First-principles data

Compound & Symmetry & Case & Functional & Calculated direct band gap [eV] & experiment \\
\hline
Sr₂BiTaO₆ & Pmm2 & - & rev-vdW-DF2 & 2.249 & - \\
Hf3ZrS8 & C2/m & +1.6% uniaxial strain along [001], other dimensions held & r2SCAN+rVV10 & 1.091 & - \\
InGa2P3 & P3m1 & - & TPSS & 0.903 & - \\
La₃Ti₂N₃O₄ & Immm & at the lattice parameters of La₃Sn₂N₃O₄ & optB88-vdW & 1.062 & - \\
ordered Na₀.₅Li₀.₅BO₂ & I4̄ & -3.6% axial strain in the [110] direction & DFT-PBEsol & 6.650 & - \\
ordered MoSe₀.₅Te₁.₅ & P3m1 & -0.75% (0001) biaxial strain & hybrid DFT (HSE06) & 1.286 & - \\
BaCdF₂Cl₂ & R3̄m & at the lattice parameters of BaHgF₂Cl₂ & PBE+D4 & 2.784 & - \\
wurtzite LiF & - & +1% (0001) biaxial strain & PBE0@PBE & 10.56 & unstrained LiF (Fm-3m): band gap 13.6 eV (direct, at zone centre) \\
Hf₂ZrO₆ & I4/mmm & - & TASK & 4.906 & - \\
CuBiF₄ & R3̄m & - & HSE03 & 2.483 & - \\
AlB₇N₆P₂ & Cm & P = 1.5 GPa & mBJ & 1.953 & - \\
InGaAl2Sb4 & Pmm2 & at 1 GPa & r2SCAN+D4 & 1.044 & - \\